AgPd5 (010) surface [Cmmm, orthorhombic], 5.9 Å thick layer by r2SCAN+D3(BJ)-ATM+SOC -> electron work function 5.08 eV
NSSc4 [C2/m, monoclinic] by DFT-PBEsol -> formation enthalpy -1.33 eV per atom
Au4CrPd4 [I4/mmm, tetragonal], neutral chromium antisite on the gold site, cell size N_atoms = 27 by DFT-PBEsol (remark: not the ground state) -> electronic DOS in a window of about ±0.4 eV centered on the Fermi energy 0.840 states/eV per atom, spin polarisation in the vicinity of the Fermi level 49.40 %, cell spin magnetic moment 14.11 Bohr magnetons, largest atomic spin magnetic moment 3.297 Bohr magnetons
AlAsGa3P3 [Pmm2, orthorhombic] by DFT-r2SCAN -> calculated maximum gap around the Fermi energy 1.753 eV, calculated highest occupied to lowest unoccupied eigenvalue gap 1.753 eV
1T-TiS2 [P-3m1], Mo substituting for Ti, 1 in 9 by DFT (LDA) (remark: doubtful) -> cell spin magnetic moment 0.419 Bohr magnetons, largest atomic spin magnetic moment 0.182 Bohr magnetons
IrLaPd [Imma, orthorhombic] by DFT-HSE06 -> Debye temperature from elastic constants 235.3 K
Hf2VC3 [I4/mmm], (110) surface, 9.0 Å film by r2SCAN+SOC -> E_surf 1.40 J/m2
N4Sc3Zr [Cmmm, orthorhombic], neutral zirconium-site vacancy, cell size N_atoms = 32 by DFT-r2SCAN -> avg. 1NN radial relaxation around the defect (+ outward, − inward) 0.158 angstrom, maximum displacement of a host atom from its unrelaxed position 0.170 angstrom
GaSeZr [P4/nmm, tetragonal], neutral gallium antisite on the zirconium site, cell size N_atoms = 24 by r2SCAN+SOC -> electronic DOS in a window of about ±0.4 eV centered on the Fermi energy 0.440 states/eV per atom
Al3AsB4N6 [R3m, rhombohedral] by rev-vdW-DF2 (remark: doubtful: it includes the strain energy of another functional's geometry) -> formation enthalpy -0.82 eV per atom
Pb7S2Se2Te3 [P-1, triclinic], tin at the lead position (next to 2 S and 4 Se), 1/14 substitution by DFT-HSE06 -> calculated maximum gap around the Fermi energy 0.990 eV, calculated highest occupied to lowest unoccupied eigenvalue gap 0.990 eV
Bi3Se4 [R-3m, rhombohedral], magnesium at the bismuth position (site 1 of 2), 1/12 substitution by r2SCAN+D3(BJ)-ATM -> electronic DOS in a window of about ±0.4 eV centered on the Fermi energy 0.361 states/eV per atom
GaAlPSb [P2/m] by PET-OMat-S+D3(BJ) (machine-learned potential) -> Debye temperature from elastic constants 268.3 K
3R-CuO2Y, tin at the yttrium position, 1/7 substitution by DFT-PBEsol -> cell spin magnetic moment 0.999 Bohr magnetons, largest atomic spin magnetic moment 0.283 Bohr magnetons
Fe3Co4 [I4/mmm] by DFT-PBEsol -> net spin moment 2.11 μB per atom
BaIn6Zn [P4/mmm, tetragonal], neutral interstitial hydrogen atom, relative to the pure elements, supercell of 32 atoms by AM05 (remark: doubtful: it includes the strain energy of another functional's geometry) -> formation energy E_f 0.45 eV